Computed values

half-Heusler SnPtTh by DFT-r2SCAN => 11 component of the elastic stiffness tensor in Voigt notation 197 GPa, 12 component of the elastic stiffness tensor in Voigt notation 76.7 GPa, 44 component of the elastic stiffness tensor in Voigt notation 38.1 GPa
Ca2Mg6Sn3 (P-62m) by DFT-r2SCAN => 11 component of the elastic stiffness tensor in Voigt notation 72.7 GPa, 12 component of the elastic stiffness tensor in Voigt notation 31.4 GPa, 13 component of the elastic stiffness tensor in Voigt notation 13.8 GPa, 33 component of the elastic stiffness tensor in Voigt notation 85.1 GPa, 44 component of the elastic stiffness tensor in Voigt notation 15.4 GPa
tetragonal YOF (P4/nmm) by DFT-r2SCAN => 11 component of the elastic stiffness tensor in Voigt notation 212 GPa, 12 component of the elastic stiffness tensor in Voigt notation 144 GPa, 13 component of the elastic stiffness tensor in Voigt notation 64.4 GPa, 33 component of the elastic stiffness tensor in Voigt notation 257 GPa, 44 component of the elastic stiffness tensor in Voigt notation 36.3 GPa, 66 component of the elastic stiffness tensor in Voigt notation 118 GPa
Ba2Ir3O10 (C2/m) by DFT-r2SCAN => 44 component of the elastic stiffness tensor in Voigt notation 66.3 GPa, 55 component of the elastic stiffness tensor in Voigt notation 52.5 GPa, 66 component of the elastic stiffness tensor in Voigt notation 70.8 GPa, 15 component of the elastic stiffness tensor in Voigt notation -2.2 GPa, 25 component of the elastic stiffness tensor in Voigt notation 4.8 GPa, 35 component of the elastic stiffness tensor in Voigt notation 16.9 GPa
Mn2La2Si2C (#12) by DFT-r2SCAN => 44 component of the elastic stiffness tensor in Voigt notation 75.5 GPa, 55 component of the elastic stiffness tensor in Voigt notation 36.1 GPa, 66 component of the elastic stiffness tensor in Voigt notation 56.9 GPa, 15 component of the elastic stiffness tensor in Voigt notation -5.7 GPa, 25 component of the elastic stiffness tensor in Voigt notation -2.8 GPa, 35 component of the elastic stiffness tensor in Voigt notation -30.8 GPa
AlAg2La8 (#12) by DFT-r2SCAN => 46 component of the elastic stiffness tensor in Voigt notation 6.8 GPa
Sr2CuO5C (#87) by DFT-r2SCAN => 16 component of the elastic stiffness tensor in Voigt notation -0.8 GPa
ordered Sr0.8Ca0.2Mg (#123) by DFT-r2SCAN => 11 component of the elastic stiffness tensor in Voigt notation 29.4 GPa, 12 component of the elastic stiffness tensor in Voigt notation 17.4 GPa, 13 component of the elastic stiffness tensor in Voigt notation 17.5 GPa, 33 component of the elastic stiffness tensor in Voigt notation 30.1 GPa, 44 component of the elastic stiffness tensor in Voigt notation 21.7 GPa, 66 component of the elastic stiffness tensor in Voigt notation 21.9 GPa
HfRh5P (P4/mmm) by DFT-r2SCAN => 11 component of the elastic stiffness tensor in Voigt notation 360 GPa, 12 component of the elastic stiffness tensor in Voigt notation 197 GPa, 13 component of the elastic stiffness tensor in Voigt notation 168 GPa, 33 component of the elastic stiffness tensor in Voigt notation 380 GPa, 44 component of the elastic stiffness tensor in Voigt notation 100 GPa, 66 component of the elastic stiffness tensor in Voigt notation 174 GPa
FeTlS2 (#12) by DFT-r2SCAN => 44 component of the elastic stiffness tensor in Voigt notation 7.6 GPa, 55 component of the elastic stiffness tensor in Voigt notation 8.0 GPa, 66 component of the elastic stiffness tensor in Voigt notation 4.2 GPa, 15 component of the elastic stiffness tensor in Voigt notation 1.7 GPa, 25 component of the elastic stiffness tensor in Voigt notation 1.4 GPa, 35 component of the elastic stiffness tensor in Voigt notation -1.2 GPa
Pb3O3H2I2 (#12) by DFT-r2SCAN => 44 component of the elastic stiffness tensor in Voigt notation 4.5 GPa, 55 component of the elastic stiffness tensor in Voigt notation 5.8 GPa, 66 component of the elastic stiffness tensor in Voigt notation 9.7 GPa, 15 component of the elastic stiffness tensor in Voigt notation 3.4 GPa, 25 component of the elastic stiffness tensor in Voigt notation 1.8 GPa, 35 component of the elastic stiffness tensor in Voigt notation -0.1 GPa
CuCa2O2F2 (#139) by DFT-r2SCAN => 11 component of the elastic stiffness tensor in Voigt notation 239 GPa, 12 component of the elastic stiffness tensor in Voigt notation 127 GPa, 13 component of the elastic stiffness tensor in Voigt notation 41.2 GPa, 33 component of the elastic stiffness tensor in Voigt notation 184 GPa, 44 component of the elastic stiffness tensor in Voigt notation 36.1 GPa, 66 component of the elastic stiffness tensor in Voigt notation 103 GPa
Sc8PTe4Se3 (R-3m) by DFT-r2SCAN => 11 component of the elastic stiffness tensor in Voigt notation 130 GPa, 12 component of the elastic stiffness tensor in Voigt notation 46.1 GPa, 13 component of the elastic stiffness tensor in Voigt notation 52.4 GPa, 33 component of the elastic stiffness tensor in Voigt notation 129 GPa, 44 component of the elastic stiffness tensor in Voigt notation 57.6 GPa, 14 component of the elastic stiffness tensor in Voigt notation -18.9 GPa
Ca2SrSbN (#123) by DFT-r2SCAN => 11 component of the elastic stiffness tensor in Voigt notation 123 GPa, 12 component of the elastic stiffness tensor in Voigt notation 34.1 GPa, 13 component of the elastic stiffness tensor in Voigt notation 20.5 GPa, 33 component of the elastic stiffness tensor in Voigt notation 125 GPa, 44 component of the elastic stiffness tensor in Voigt notation 43.5 GPa, 66 component of the elastic stiffness tensor in Voigt notation 59.6 GPa
Mn7P6O24 (#2) by r²SCAN+U => 44 component of the elastic stiffness tensor in Voigt notation 28.7 GPa, 55 component of the elastic stiffness tensor in Voigt notation 47.6 GPa, 66 component of the elastic stiffness tensor in Voigt notation 39.1 GPa, 14 component of the elastic stiffness tensor in Voigt notation -19.1 GPa, 15 component of the elastic stiffness tensor in Voigt notation 8.1 GPa, 16 component of the elastic stiffness tensor in Voigt notation 1.0 GPa
CrSbTe3 (Pnma) by r²SCAN+rVV10 => 44 component of the elastic stiffness tensor in Voigt notation 14.6 GPa, 55 component of the elastic stiffness tensor in Voigt notation 18.4 GPa, 66 component of the elastic stiffness tensor in Voigt notation 31.9 GPa